Task: estimate the DFT (LDA) result for hcp Cd [P6₃/mmc] (+2.25% uniaxial strain along [11-20], other dimensions held).
Answer: density of states within about 0.2 eV of the Fermi level 0.305 states/eV per atom and mean Fermi velocity 11.87 10⁵ m/s

Q: What does DFT (LDA) give for intermetallic AuHgSn₈ [C222] (+1.6% uniaxial strain along [100]) (remark: doubtful)?
A: The density of states within about 0.2 eV of the Fermi level is 0.366 states/eV per atom.

Task: estimate the TPSS result for Al₂SbP [R3̄m].
Answer: density of states within about 0.2 eV of the Fermi level 0.375 states/eV per atom and mean Fermi velocity 8.716 10⁵ m/s

Q: What does DFT-PBEsol give for NiH [Fm-3m] (remark: doubtful)?
A: The density of states within about 0.2 eV of the Fermi level is 0.395 states/eV per atom.

Q: What does SCAN give for the indium gallium oxide InGaO₃ [R3m] (remark: doubtful)?
A: The density of states within about 0.2 eV of the Fermi level is 0.064 states/eV per atom.

Q: What does DFT (r2SCAN) give for the lead mercury fluoride PbHgF₃ [R3c]?
A: The density of states within about 0.2 eV of the Fermi level is 0.543 states/eV per atom.

Q: What does DFT-PBEsol give for Fe3CoPtNi [P4mm] (+1% biaxial strain in the (001) plane, other dimensions held)?
A: The density of states within about 0.2 eV of the Fermi level is 0.967 states/eV per atom, the spin polarisation near the Fermi level is -64.74 %, the largest spin moment on one atom is 2.800 μB, the energy relative to the unstrained cell is 2.838 meV/atom and the mean in-plane stress, positive in tension is 4.178 GPa.

Task: estimate the revTPSS result for the platinum silicide PtSi [P6₃/mmc].
Answer: density of states within about 0.2 eV of the Fermi level 0.347 states/eV per atom, mean Fermi velocity 9.209 10⁵ m/s and energy relative to the Pnma structure 134.9 meV/atom

Q: What does DFT (LDA) give for SrMnCoAs2 [I-4m2]?
A: The density of states within about 0.2 eV of the Fermi level is 0.786 states/eV per atom, the spin polarisation near the Fermi level is -36.00 % and the largest spin moment on one atom is 1.114 μB.

Task: estimate the revPBE result for intermetallic WNb₃ [Pmma].
Answer: density of states within about 0.2 eV of the Fermi level 1.045 states/eV per atom

Q: What does DFT-PBEsol give for the hafnium titanium nitride Hf₃TiN₄ [R3̄m] (+2.4% biaxial strain in the (10-10) plane)?
A: The density of states within about 0.2 eV of the Fermi level is 0.327 states/eV per atom, the energy relative to the unstrained cell is 20.84 meV/atom and the mean in-plane stress, positive in tension is 12.20 GPa.

Task: estimate the DFT-PBEsol result for VGeSi [Fdd2] (+1.5% uniaxial strain along [100], other dimensions held).
Answer: density of states within about 0.2 eV of the Fermi level 0.665 states/eV per atom, energy relative to the unstrained cell 3.079 meV/atom and uniaxial stress, positive in tension 4.753 GPa

Task: estimate the DFT (r2SCAN) result for LaRu3Si2 [P6/mmm] (+3% biaxial strain in the (0001) plane).
Answer: density of states within about 0.2 eV of the Fermi level 0.636 states/eV per atom

Q: What does DFT-PBE give for the barium zirconium ruthenium oxide Ba₂ZrRuO₆ [Fm3̄m] (-2% biaxial strain in the (001) plane)?
A: The density of states within about 0.2 eV of the Fermi level is 0.261 states/eV per atom, the spin polarisation near the Fermi level is -95.38 %, the largest spin moment on one atom is 1.385 μB and the mean in-plane stress, positive in tension is -7.599 GPa.

Q: What does DFT (r2SCAN) give for InGaNSb [R3m] (remark: doubtful)?
A: The density of states within about 0.2 eV of the Fermi level is 0.147 states/eV per atom.

Task: estimate the DFT-PBEsol result for SiSn [Pm3̄m].
Answer: density of states within about 0.2 eV of the Fermi level 0.559 states/eV per atom and mean Fermi velocity 13.57 10⁵ m/s

Q: What does DFT (LDA) give for intermetallic Co₃Pd [Imm2]?
A: The density of states within about 0.2 eV of the Fermi level is 0.905 states/eV per atom, the mean Fermi velocity is 3.317 10⁵ m/s, the spin polarisation near the Fermi level is -68.08 % and the largest spin moment on one atom is 1.731 μB.

Q: What does DFT (LDA) give for MoSiC₂ [P3m1]?
A: The density of states within about 0.2 eV of the Fermi level is 0.418 states/eV per atom.

Task: estimate the DFT-PBE result for Hf3PtSi4 [Pm] (on the lattice of Ti3PtSi4).
Answer: density of states within about 0.2 eV of the Fermi level 0.396 states/eV per atom

Task: estimate the WC result for MoVS₃Se [P3m1] (-3.6% biaxial strain in the (0001) plane, other dimensions held).
Answer: density of states within about 0.2 eV of the Fermi level 0.504 states/eV per atom and largest spin moment on one atom 0.001 μB

Task: estimate the LAK result for MoCo2 [Fd-3m] (+1.5% uniaxial strain along [001]).
Answer: density of states within about 0.2 eV of the Fermi level 0.659 states/eV per atom, spin polarisation near the Fermi level -31.15 % and largest spin moment on one atom 1.931 μB

Q: What does DFT (r2SCAN) give for the cobalt platinum nickel silicide Co₂PtNiSi₄ [Pm] (+2.4% uniaxial strain along [010], other dimensions held)?
A: The density of states within about 0.2 eV of the Fermi level is 0.175 states/eV per atom, the energy relative to the unstrained cell is 5.662 meV/atom and the uniaxial stress, positive in tension is 6.326 GPa.

Q: What does DFT-PBE give for intermetallic TiMo [R3̄m]?
A: The density of states within about 0.2 eV of the Fermi level is 1.307 states/eV per atom, the mean Fermi velocity is 3.995 10⁵ m/s and the energy relative to the Pmm2 structure is 259.8 meV/atom.

Q: What does WC give for D023 ZrAl3 [I4/mmm] (+4.5% biaxial strain in the (001) plane)?
A: The density of states within about 0.2 eV of the Fermi level is 0.334 states/eV per atom.

Q: What does DFT (r2SCAN) give for CoPt2NiSi2 [R3m] (at 20 GPa)?
A: The density of states within about 0.2 eV of the Fermi level is 0.281 states/eV per atom.

Measurements on MnAu (body-centred tetragonal, c/a < 1, P4/mmm) find an ordered moment of 4.2 μB (for Mn).
Task: estimate the DFT-PBE result for intermetallic MnAu [Pm3̄m] (remark: not the ground state).
Answer: density of states within about 0.2 eV of the Fermi level 0.553 states/eV per atom, mean Fermi velocity 6.804 10⁵ m/s, spin polarisation near the Fermi level -43.44 % and largest spin moment on one atom 3.825 μB

Q: What does WC give for intermetallic MnFePdNi [Pmm2]?
A: The density of states within about 0.2 eV of the Fermi level is 0.873 states/eV per atom, the mean Fermi velocity is 3.083 10⁵ m/s, the spin polarisation near the Fermi level is -44.19 % and the largest spin moment on one atom is 3.337 μB.

Q: What does PBE+D3(BJ) give for NbSe2 [R-3m]?
A: The density of states within about 0.2 eV of the Fermi level is 0.592 states/eV per atom and the mean Fermi velocity is 4.739 10⁵ m/s.

Q: What does DFT-PBE give for the copper aluminum tin oxide CuAlSn₂O₆ [R3] (remark: doubtful)?
A: The density of states within about 0.2 eV of the Fermi level is 0.160 states/eV per atom.

Task: estimate the DFT-PBEsol result for YPd3Ge [P4mm].
Answer: density of states within about 0.2 eV of the Fermi level 0.538 states/eV per atom, shear modulus (Hill average) 48.39 GPa, Young's modulus (Hill average) 129.0 GPa, elastic constant C11 179.6 GPa, elastic constant C12 84.11 GPa and elastic constant C13 107.5 GPa

Q: What does DFT (r2SCAN) give for kappa-Co3AlC [Pm-3m] (remark: doubtful)?
A: The density of states within about 0.2 eV of the Fermi level is 0.454 states/eV per atom.

Task: estimate the DFT-PBE result for intermetallic Li₄Au₂SnPb [R3m].
Answer: density of states within about 0.2 eV of the Fermi level 0.257 states/eV per atom